crystal & system & functional & remark & result \\
\hline
p(2×1)-O/Mo(110) (0.5 ML, threefold hollow) & O atom (in CH3O3S; bonded to S; accepting an H bond from O) of reacted MeSO3H (split into CH3O3S (on Mo) and H (on O)), adsorbed at a surface density of 0.89 × 10¹⁴ per cm² & r2SCAN+rVV10 & other products may be lower & d(O–S) 1.44 Å; H-bond distance as acceptor, measured to the H on the donor O 1.94 Å; vertical position with respect to the top non-H surface atom prior to adsorption 2.4 Å \\
(0001)-oriented hexagonal La$_2$O$_3$ with a hydroxylated surface carrying 10.0 OH sites per nm² & O atom (in CH3O3S; bonded to S, and to La of the surface; accepting an H bond from O) of the adsorbed product of the step OH* + MeSO3H → O3SMe* + H2O, adsorbed at a surface density of 0.83 × 10¹⁴ per cm² & r2SCAN+rVV10 & one of several forms of this termination; the surface is metastable, as it has a lower form; the product may have lower forms & d(O–S) 1.47 Å; adsorbate–surface O–La bond length 2.92 Å; H-bond distance as acceptor, measured to the H on the donor O 2.04 Å; vertical position with respect to the top non-H surface atom prior to adsorption 1.1 Å \\
hydroxylated monoclinic HfO2(-111), with 2.3 terminal OH and 2.3 bridging OH per nm² & O atom (in CH3O3S; bonded to S, and to Hf of the surface; one of 2 alike) of reacted MeSO3H (split into CH3O3S (on Hf) and H (on O)), coverage 0.76 per nm² & r2SCAN+rVV10 & other products may be lower & d(O–S) 1.49 Å; adsorbate–surface O–Hf bond length 2.24 Å; vertical position with respect to the top non-H surface atom prior to adsorption 0.6 Å \\
a-SiO$_2$ (4.1 OH/nm²) & O atom (in a molecule with no bond to the surface; bonded to S; accepting an H bond from O; one of 2 alike) of intact adsorbed MeSO3H, adsorbed at a surface density of 0.69 × 10¹⁴ per cm² & r2SCAN+rVV10 & one small patch, and a learned potential made the glass; the surface is metastable, as it has a lower form & d(O–S) 1.44 Å; H-bond distance as acceptor, measured to the H on the donor O 1.83 Å; vertical position with respect to the top non-H surface atom prior to adsorption -0.2 Å \\